Computed values

Q: What does DFT (PBEsol) give for the (110) surface plane of SrGeF6 [Fm-3m] (14.9 Å film)?
A: The γ_surf is 0.5 J/m2.

Task: estimate the r2SCAN meta-GGA result for the (010) surface of SrLaAu3 [Cmcm] (14.3 Å film).
Answer: γ_surf 0.7 J/m2

Task: estimate the PET-OMat-S (machine-learned potential) result for the (11-20) surface plane of YScCS [P6_3mc] (3.5 Å film).
Answer: γ_surf 1.1 J/m2

Q: What does HISS give for the (100) surface plane of La4HfAs5 [I4] (18.8 Å film) (remark: doubtful: it includes the strain energy of another functional's geometry)?
A: The γ_surf is 1.0 J/m2.